Computed values

We ran r2SCAN-D4//ωB97X-D3(BJ) on the gas-phase abstraction Ir(acac)(CO)2 + OH → Ir(CH3C(O)CHC(CH2)O)(CO)2 + H2O (acac: acetylacetonate) (remark: the same calculation in ωB97M-V missed its lab check on transition metals' reaction enthalpies) and found that its reaction enthalpy at 298 K is -107.8 kJ/mol. We ran r2SCAN+rVV10 on the reaction Ru(C5H5)* + H2 → RuH(C5H5)* + H* (with that H on an atom that held the fragment) on amorphous HfO2 with 6.7 OH per nm², carrying the product of O-H* + RuCp2 → O-Ru(C5H5)* + CpH (in-plane cell area 1.19 nm²) (remark: one patch of a glass that a learned potential made) and found that its length of the new H-O bond in the product is 1.03 Å and its length of the new Ru-H bond in the product is 1.69 Å. We ran r2SCAN+rVV10 on NaCl-type Ga0.75Sc0.25N with Gd substituting 12.5% of the cations (zero pressure, one Ga30Sc12Gd6N48 SQS) and found that its mean Bader charge of Ga is 1.65 e, its mean Bader charge of Sc is 1.92 e, its mean Bader charge of Gd is 1.92 e and its mean Bader charge of N is -1.75 e. We ran HSE06 on r2SCAN+rVV10 geometries on rutile TiO2 (Cc phase, epitaxially strained in the (111) plane to match SnO2) (remark: not checked against measurements) and found that its computed band gap is 3.7 eV. We ran DFT (PBEsol) on wurtzite AlN doped with 8.33% Gd on the cation sites ((0001) film, +3% biaxial strain, one Al44Gd4N48 SQS, lowest-barrier unconstrained switching path found, 48 f.u.) (remark: not checked against measurements) and found that its switching barrier is 59.9 meV per formula unit. We ran r2SCAN+rVV10//rev-vdW-DF2 on the reaction MoO(OH)Cl* → Mo(OH)Cl* + O* on Mo/N-terminated β-Mo2N(001) (remark: this method puts whole depositions too far uphill) and found that its reaction energy (each species adsorbed separately) is 0.81 eV. We ran HSE06-D3(BJ)//r2SCAN+rVV10 on the etch step (*Si)2(*SiH)SiCl + Cl(g) → Si-Cl-Si, with the radical bridging the two atoms whose bond has parted (Cl• breaking the Si-Si dimer bond) on Si(100)-(2×1) passivated with one H per dimer atom (two per dimer) (1.18 nm² slab cell) (remark: not checked against measurements; the product isn't quite the equation's; without the halogen atom's spin-orbit coupling) and found that its reaction energy (from the separated reactants to the product, at the best site found) is -1.88 eV. We ran transition-state theory on rev-vdW-DF2//r2SCAN+rVV10 on the etch step (*O)3SiH + HF(g) + H2O(g) → (*O)3SiF + H2(g) + H2O(g) (HF replacing H, with H2O as the proton's relay) on α-cristobalite SiO2(101) with 4.9 single silanols per nm² (1.63 nm² cell) (remark: r2SCAN+rVV10 missed its lab check on barriers) and found that its log10 of the rate constant of crossing the barrier in s⁻¹ (from the adsorbed state, 25 °C) is -9.9, its log10 of the rate constant of crossing the barrier in s⁻¹ (from the adsorbed state, 250 °C) is -0.8 and its log10 of the rate constant of crossing the barrier in s⁻¹ (from the adsorbed state, 600 °C) is 4.0. When TaAl3 [I4/mmm] (D022 structure, in tension along [001], other stresses relaxed) is calculated with r2SCAN meta-GGA (remark: past the first instability in r2SCAN), the transverse strain (along [100], at 17.5% tensile strain) is -1.5 %, the transverse strain (along [100], at 20% tensile strain) is -1.6 %, the transverse strain (along [100], at 22.5% tensile strain) is -1.7 %, the transverse strain (along [100], at 25% tensile strain) is -1.8 %, the transverse strain (along [100], at 27.5% tensile strain) is -1.9 % and the transverse strain (along [100], at 30% tensile strain) is -2.0 %. When gaseous SiH4 (from the crystal with space group P212121, 4 formula units per primitive cell, hypothetical packing copied from the Ge analogue) is calculated with rev-vdW-DF2, the dipole moment is 0.00 D and the lowest harmonic wavenumber is 886 cm-1. We ran scalar-relativistic PBE0 on a free pair of neutral copper and rhenium atoms (lowest electronic state found, unrestricted calculation) (remark: unlike r2SCAN's) and found that its net number of unpaired spins (1.2 Å apart) is 2. When a H interstitial defect (H_i) in monoclinic zirconium(IV) oxide [No. 14] (charge 0, spin 1/2, about C1 symmetry, nucleus: Zr with 7 O at 2.08 to 2.26 Å, 3.24 Å from the atom with the most spin) is calculated with DD-PBE0 on HSE06 geometries (remark: hardly checked against measurements for such a metal; this charge is never the stable one; much of the isotropic part may be the PAW potential's error; the isotropic part is numerically unsure by about 3 MHz; the orbital term is left out, and may be large; the isotropic part lacks core polarization), the isotropic ⁹¹Zr hyperfine coupling a is 30.1 MHz. We ran ωB97M-V//ωB97X-D3(BJ) on gaseous SbHBr (name: bromohydridoantimony) and found that its Sb 5p share of the extra electron's orbital in the relaxed anion is 93 %, its Br 4p share of the extra electron's orbital in the relaxed anion is 6 % and its root-mean-square radius of the extra electron's orbital in the relaxed anion is 1.9 Å. When gaseous Nb(OH)4 (name: tetrahydroxoniobium) is calculated with ωB97M-V//ωB97X-D3(BJ), the change in the cation's energy on relaxing from the neutral's geometry is -1.17 eV. When the reaction H2O* + Cl* → HCl* + OH* on Co(0001) is calculated with rev-vdW-DF2, the O-H distance in the transition state (breaking bond) is 2.09 Å, the H-Cl distance in the transition state (forming bond) is 1.31 Å, the magnitude of the transition state's imaginary frequency (rigid slab) is 216 cm-1, the net Bader charge on the adsorbate in the transition state is -0.61 e and the zero-point correction to the forward barrier is -0.13 eV. We ran r2SCAN meta-GGA on Bi-doped m-Hf0.5Zr0.5O2 (P21/c), 12.5 cat% Bi, with 3.12% compensating O vacancies (zero pressure, one Hf14Zr14Bi4O62 SQS) and found that its mean static permittivity (at fixed strain) is 21.4, its lowest principal static permittivity (at fixed strain) is 17.7, its middle principal static permittivity (at fixed strain) is 21.7 and its highest principal static permittivity (at fixed strain) is 24.9. When a surface Si atom (bonded to H, Si and Ge, and to C of the adsorbate; level with the adsorbate-free surface's top heavy atom) beside reacted ZnEt2 (split into C2H5Zn (on Ge) and C2H5 (on Si)) on H:Si0.5Ge0.5(100)-(2×1) with both atoms of every dimer singly H-terminated (surface coverage 0.82 nm⁻²) is calculated with PBEsol ΔSCF on r2SCAN+rVV10 geometries (remark: its lab check passed, but had no case like this; one random arrangement of the alloy; other products may be lower), the core-level Si 2p3/2 binding energy (from the vacuum level of the adsorbate-free surface, calibrated to one measured line) is 104.33 eV and the core-level Si 2p3/2 binding-energy shift (relative to the substrate's own line) is 0.25 eV. We ran PBEsol ΔSCF on HSE06 geometries on an O atom (bonded to 3 Al at 1.77 to 1.93 Å; 3.1 Å from the defect's centre; 3.2 Å into the amorphous Al2O3 from the interface) at an O vacancy with added F (charge +1; 0.9 Å into the amorphous Al2O3 from the interface) in a stack of amorphous Al2O3 on β-Ga2O3(-201) (remark: atoms' shifts narrowly missed their lab check; one small model of the interface; the glass has partly ordered; includes this model's interface dipole) and found that its core-level O 1s binding-energy shift (relative to the mean line inside the β-Ga2O3 without the defect) is 0.55 eV, its initial-state part of the O 1s shift (relative to the mean line inside the β-Ga2O3 without the defect) is -0.28 eV and its final-state (screening) part of the O 1s shift (relative to the mean line inside the β-Ga2O3 without the defect) is 0.83 eV. We ran scalar-relativistic ωB97M-V on a free pair of neutral niobium and tungsten atoms (lowest-lying state found, classical elastic scattering, repulsive part of the interaction, vs. relative kinetic energy) (remark: not checked against measurements) and found that its momentum-transfer cross section (at 100 eV) is 4.64 Å², its momentum-transfer cross section (at 300 eV) is 3.18 Å², its momentum-transfer cross section (at 1000 eV) is 1.89 Å² and its momentum-transfer cross section (at 3000 eV) is 1.06 Å². When the initial uptake of tricarbonyl(1,3-cyclohexadiene)ruthenium after the inhibitor butanethiol (100 Pa; a layer with a one-molecule gap in each cell wherever it stays) on bare TiN(100) surface relative to an amorphous Si3N4 surface with NH2 and NH densities of 4.3 and 4.3 nm⁻² (precursor pressure of 10 Pa) is calculated with transition-state theory on rev-vdW-DF2//r2SCAN+rVV10 (no better than guessing on published processes) (remark: this method missed its lab check on sticking probabilities; first steps on ideal surfaces, not a film's selectivity; one patch of a glass that a learned potential made; the slab has a lower form; this approach missed its lab check on selectivity; uptake on TiN(100) is rough), the log10 of the uptake rate on TiN(100) over that on Si3N4 (150 °C) is -18.2, the log10 of the uptake rate on TiN(100) over that on Si3N4 (250 °C) is -15.1 and the log10 of the uptake rate on TiN(100) over that on Si3N4 (350 °C) is -13.0. We ran harmonic transition-state theory on rev-vdW-DF2 on the loss of one H atom from adsorbed BH3 to the Rh(211) surface, leaving BH2* and H* (remark: this method missed its lab check on barriers) and found that its log10 of the forward rate constant in s⁻¹ (200 °C) is 11.9, its log10 of the forward rate constant in s⁻¹ (300 °C) is 12.2, its log10 of the forward rate constant in s⁻¹ (400 °C) is 12.5, its log10 of the backward rate constant in s⁻¹ (300 °C, per site at unit coverages) is 7.2 and its log10 of the reaction probability per collision from the gas (300 °C) is 0.0. When the reaction SiHN(CH3)2* → N(CH3)2* + SiH* on Si-terminated NiSi2(111) is calculated with r2SCAN+rVV10//rev-vdW-DF2 (remark: the same calculation in rev-vdW-DF2 missed its lab check), the activation barrier from the adsorbed reactant is 0.54 eV. When gaseous TaBr4 is calculated with ωB97M-V//PBE0-D3(BJ), the ground-state spin multiplicity is 2. We ran r2SCAN+rVV10 on the reaction AlMe3 → C3H8Al* + H* (by C-H scission; AlMe3 = trimethylaluminium) at a full inhibitor layer of butanethiol (bound by BuSH → C4H9S* + ½ H2; 5.7 per nm²), less one molecule per cell, on clean ruthenium (0001) surface (in-plane cell area 1.57 nm²) (remark: not checked against measurements; other bonds change too) and found that its reaction energy (from the separated reactants to the adsorbed products) is -1.69 eV.